Simulation summary

- VNbN2 (#174), -1.5% equibiaxial strain in (0001): DFT (PBE) density of states within about 0.4 eV of the Fermi level 0.158 states/eV per atom
- w-BN (P63mc), -3% uniaxial strain along [0001]: PBEsol+D3(BJ) mean electron mass 0.40 electron masses
- In4P2AsSb (#115), at p = 6 GPa: PBE+D4 calculated smallest direct gap 0.152 eV
- Pt2Li (#227): revPBE (remark: doubtful) density of states within about 0.2 eV of the Fermi level 0.395 states/eV per atom
- ReMoTe4, nanosheet: rSCAN work function 4.60 eV
- CeTe3, sheet, +2% biaxial strain in its plane: HSE06 hybrid DFT net moment 0.21 μB per atom
- tungsten ditelluride, nanosheet, biaxial in-plane strain ε = +1.5%: DFT (PBE) (remark: doubtful) work function 4.52 eV
- Al2PAs (#160), (0001) in-plane biaxial strain of +4.5%, no out-of-plane cell relaxation: GW (G0W0 from PBE) calculated smallest direct gap 2.275 eV